Simulation summary

Compound, Symmetry, Theory, Largest site-resolved magnetic moment [μ_B], Saturation magnetic polarisation Js [T], Magnitude of the spin polarization at the Fermi level [%], E(lowest non-FM order) − E(FM) [meV per magnetic atom]
BiUTaO₆, P-1, DFT (PBEsol), 1.60, 0.20, 100, 46